DFT results

* Zr5NbC2As2 (Amm2): DFT (PBEsol) calculated band gap 0.00 eV
* ordered CdS0.25Se0.5Te0.25 (I-42m): DFT (PBEsol) volume 28.7 A^3/atom
* TlInSn2Bi2 (Cm): PET-OMat-S (machine-learned potential) polycrystalline shear wave velocity 1.007 km/s, Debye temperature Θ_D from the average sound velocity 108.7 K
* Sc2O (P-3m1): SevenNet-l3i5 (machine-learned potential) volume 15.1 A^3/atom
* Nb2SbO7F (Cmmm), -3% biaxial strain in the (001) plane: HSE06 hybrid DFT distance from fluorine to the furthest atom in its first coordination sphere 2.027 Å, perpendicular strain ε_⊥ along the (001) normal 0.454 %
* ZrCu2Sn (P63/mmc), -3.6% biaxial strain in the (0001) plane, other dimensions held: r2SCAN meta-GGA mean nearest-neighbor separation 2.549 Å, d_min(Cu–first shell) 2.479 Å, distance from copper to the furthest atom in its first coordination sphere 2.979 Å
* C8H6BrN3O2 (P-1), at 1 GPa: r2SCAN+D3(BJ) (remark: without LO-TO splitting) highest optical phonon frequency at Γ 3195 cm⁻¹
* CaMnF6 (Fm-3m): r2SCAN meta-GGA mass density 2.606 g/cm^3, mean nearest-neighbor separation 1.862 Å, lattice parameter a 8.107 Å, mean distance between the manganese site and the 6 closest atoms 1.807 Å; vs lab value: CaMnF6 (LiSbF6 type, R-3): density = 3.07 g/cm³ (powder, X-ray density)
* MoNbS4 (Pmma): rVV10 formation energy from the elements -1.06 eV per atom
* RuIr3O8 (Immm): MS2 (remark: doubtful: it includes the strain energy of another functional's geometry) formation energy from the elements -0.95 eV per atom
* Pb3O4 (Pbam): HSE06 hybrid DFT onset energy of strong light absorption (abs. coeff. 10/μm) 3.253 eV, optical reflectance for 589 nm light 18.72 %, index of refraction n for 589 nm light 2.525, k (589 nm) 0.000, index of refraction n for 193 nm light 2.430, k (193 nm) 1.496; vs lab value: Pb3O4 (phase not stated): refractive index = 2.42 (powder, at 589 nm, pigment)
* NbW4Mo2 (Cm): r2SCAN meta-GGA electronic DOS in a window of about ±0.2 eV centered on the Fermi energy 0.384 states/eV per atom